Computed values

crystal  case  functional  result
the gas-phase abstraction RhCl(CO)2 + GeH3 → Rh(CO)2 + GeH3Cl  -  ωB97M-V//ωB97X-D3(BJ)  Eckart tunneling factor at the highest transition state (100 °C) 1; Eckart tunneling factor at the highest transition state (200 °C) 1; Eckart tunneling factor at the highest transition state (300 °C) 1; Eckart tunneling factor at the highest transition state (400 °C) 1
gas-phase proton-transfer reaction WBr2F3 + HF → WBrF4 + HBr  -  ωB97M-V//ωB97X-D3(BJ)  Eckart tunneling factor at the highest transition state (100 °C) 1; Eckart tunneling factor at the highest transition state (200 °C) 1; Eckart tunneling factor at the highest transition state (300 °C) 1; Eckart tunneling factor at the highest transition state (400 °C) 1
gas-phase protolytic ligand exchange between IrF6 and (CH3)2NNH2 forming Ir(CH3N(CH3)NH)F5 and HF  -  ωB97M-V//ωB97X-D3(BJ)  Eckart tunneling factor at the highest transition state (100 °C, quartet path) 1; Eckart tunneling factor at the highest transition state (200 °C, quartet path) 1; Eckart tunneling factor at the highest transition state (300 °C, quartet path) 1; Eckart tunneling factor at the highest transition state (400 °C, quartet path) 1
oxo-transfer reaction IrCl3 + N2O → IrOCl3 + N2 in the gas phase  -  ωB97M-V//ωB97X-D3(BJ)  Eckart tunneling factor at the highest transition state (100 °C, triplet path) 1.6; Eckart tunneling factor at the highest transition state (200 °C, triplet path) 1.3; Eckart tunneling factor at the highest transition state (300 °C, triplet path) 1.2; Eckart tunneling factor at the highest transition state (400 °C, triplet path) 1.2
gas-phase proton-transfer reaction Nb(CH3)3Cl2 + CH3OH → Nb(CH3O)(CH3)2Cl2 + CH4  -  ωB97M-V//ωB97X-D3(BJ)  Eckart tunneling factor at the highest transition state (100 °C) 3.2; Eckart tunneling factor at the highest transition state (200 °C) 2; Eckart tunneling factor at the highest transition state (300 °C) 1.6; Eckart tunneling factor at the highest transition state (400 °C) 1.4
gas-phase protolysis MoO2(acac)2 + H2O2 → MoO2(acac)(OOH) + Hacac  Hacac: acetylacetone (enol), acac: acetylacetonate  ωB97M-V//ωB97X-D3(BJ)  Eckart tunneling factor at the highest transition state (100 °C) 1; Eckart tunneling factor at the highest transition state (200 °C) 1; Eckart tunneling factor at the highest transition state (300 °C) 1; Eckart tunneling factor at the highest transition state (400 °C) 1
gas-phase protolysis MoHCp(CO)3 + HI → MoHI(CO)3 + CpH  -  ωB97M-V//ωB97X-D3(BJ)  Eckart tunneling factor at the highest transition state (100 °C) 1; Eckart tunneling factor at the highest transition state (200 °C) 1; Eckart tunneling factor at the highest transition state (300 °C) 1; Eckart tunneling factor at the highest transition state (400 °C) 1
gas-phase proton-transfer reaction RhF6 + CH3CH2OH → Rh(CH3CH2O)F5 + HF  -  ωB97M-V//ωB97X-D3(BJ)  Eckart tunneling factor at the highest transition state (100 °C, quartet path) 1; Eckart tunneling factor at the highest transition state (200 °C, quartet path) 1; Eckart tunneling factor at the highest transition state (300 °C, quartet path) 1; Eckart tunneling factor at the highest transition state (400 °C, quartet path) 1
the gas-phase abstraction RuF5 + CH3 → RuF4 + CH3F  -  ωB97M-V//ωB97X-D3(BJ)  Eckart tunneling factor at the highest transition state (100 °C) 1; Eckart tunneling factor at the highest transition state (200 °C) 1; Eckart tunneling factor at the highest transition state (300 °C) 1; Eckart tunneling factor at the highest transition state (400 °C) 1
the gas-phase ligand exchange Ti(CH3)Cl3 + AlH(CH3)2 → TiHCl3 + Al(CH3)3  -  ωB97M-V//ωB97X-D3(BJ)  Eckart tunneling factor at the highest transition state (100 °C) 1; Eckart tunneling factor at the highest transition state (200 °C) 1; Eckart tunneling factor at the highest transition state (300 °C) 1; Eckart tunneling factor at the highest transition state (400 °C) 1
gas-phase abstraction Ru(cod)(CO)3 + O → Ru(cyclo[CH2CH2CHCHCH2CHCHCH])(CO)3 + OH  cod: 1,5-cyclooctadiene  ωB97M-V//ωB97X-D3(BJ)  Eckart tunneling factor at the highest transition state (100 °C) 1; Eckart tunneling factor at the highest transition state (200 °C) 1; Eckart tunneling factor at the highest transition state (300 °C) 1; Eckart tunneling factor at the highest transition state (400 °C) 1
gas-phase protolytic ligand exchange between HfCl4 and (CH3)3CNH2 forming Hf((CH3)3CNH)Cl3 and HCl  -  ωB97M-V//ωB97X-D3(BJ)  Eckart tunneling factor at the highest transition state (100 °C) 1; Eckart tunneling factor at the highest transition state (200 °C) 1; Eckart tunneling factor at the highest transition state (300 °C) 1; Eckart tunneling factor at the highest transition state (400 °C) 1
the gas-phase protolysis SiCl2(OH)2 + H2O → SiCl(OH)3 + HCl  -  ωB97M-V//ωB97X-D3(BJ)  Eckart tunneling factor at the highest transition state (100 °C) 1; Eckart tunneling factor at the highest transition state (200 °C) 1; Eckart tunneling factor at the highest transition state (300 °C) 1; Eckart tunneling factor at the highest transition state (400 °C) 1
ligand redistribution SiH2I2(g) + SiH(CH3)3(g) → SiH3I(g) + SiI(CH3)3(g)  -  ωB97M-V//ωB97X-D3(BJ)  Eckart tunneling factor at the highest transition state (100 °C) 1; Eckart tunneling factor at the highest transition state (200 °C) 1; Eckart tunneling factor at the highest transition state (300 °C) 1; Eckart tunneling factor at the highest transition state (400 °C) 1
ligand redistribution WHCl4(g) + SiH4(g) → WH2Cl3(g) + SiH3Cl(g)  -  ωB97M-V//ωB97X-D3(BJ) (ωB97X-V for some structures)  Eckart tunneling factor at the highest transition state (100 °C) 1; Eckart tunneling factor at the highest transition state (200 °C) 1; Eckart tunneling factor at the highest transition state (300 °C) 1; Eckart tunneling factor at the highest transition state (400 °C) 1